Simulation summary

When B4Co2Ta (space group P42/nmc) is calculated with r2SCAN, the bulk modulus is 314 GPa.
When BaPd2Zn3 (space group Cmcm) is calculated with r2SCAN, the heat of formation is -0.5 eV/atom.